Calculated properties

We ran MACE-MPA-0 (machine-learned potential) on HfMo3N4 in C2/m and found that its shear modulus (Hill average) is 141.8 GPa and its Young's modulus (Hill average) is 372.2 GPa.
We ran MACE-MPA-0 (machine-learned potential) on Zr2N2O in I4/mmm and found that its shear modulus (Hill average) is 19.42 GPa, its Young's modulus (Hill average) is 55.52 GPa, its highest zone-centre vibration of the computed cell is 735.7 cm⁻¹, its Poisson's ratio (Hill average) is 0.429, its longitudinal speed of sound in a polycrystal is 6.174 km/s and its transverse speed of sound in a polycrystal is 2.173 km/s.
When InAl2Bi3 in P3m1 is calculated with DFT-PBEsol (remark: doubtful), the shear modulus (Hill average) is 12.71 GPa, the Young's modulus (Hill average) is 34.51 GPa, the elastic constant C11 is 55.96 GPa, the elastic constant C12 is 40.37 GPa, the elastic constant C13 is 24.03 GPa and the elastic constant C33 is 74.59 GPa.
We ran PBE+D3(BJ) on InAlPSb in P3m1 (on the lattice of InAlAsSb) and found that its shear modulus (Hill average) is 28.37 GPa, its Young's modulus (Hill average) is 70.21 GPa, its elastic constant C11 is 85.78 GPa, its elastic constant C12 is 28.25 GPa, its elastic constant C13 is 17.37 GPa and its elastic constant C33 is 103.6 GPa.
We ran MACE-MPA-0 (machine-learned potential) on wurtzite beryllium telluride and found that its shear modulus (Hill average) is 36.17 GPa, its Young's modulus (Hill average) is 90.79 GPa, its elastic constant C11 is 115.5 GPa, its elastic constant C12 is 44.01 GPa, its elastic constant C13 is 25.75 GPa and its elastic constant C33 is 134.3 GPa.
When SnGe7Pb4 in P3m1 is calculated with PET-MAD-S 1.6 (machine-learned potential), the shear modulus (Hill average) is 21.29 GPa, the Young's modulus (Hill average) is 55.54 GPa, the elastic constant C11 is 75.40 GPa, the elastic constant C12 is 33.25 GPa, the elastic constant C13 is 29.83 GPa and the elastic constant C33 is 90.11 GPa.
We ran PET-OMat-S+D3(BJ) (machine-learned potential) on In2Ga4AlN7 in Imm2 and found that its shear modulus (Hill average) is 86.70 GPa, its Young's modulus (Hill average) is 220.6 GPa, its Poisson's ratio (Hill average) is 0.272, its Vickers hardness (empirical estimate) is 13.09 GPa, its longitudinal speed of sound in a polycrystal is 6.777 km/s and its transverse speed of sound in a polycrystal is 3.790 km/s.
We ran PET-OMat-S (machine-learned potential) on Ti2BSn in P63/mmc and found that its shear modulus (Hill average) is 76.76 GPa, its Young's modulus (Hill average) is 188.5 GPa, its elastic constant C11 is 214.4 GPa, its elastic constant C12 is 81.82 GPa, its elastic constant C13 is 53.82 GPa and its elastic constant C33 is 231.7 GPa.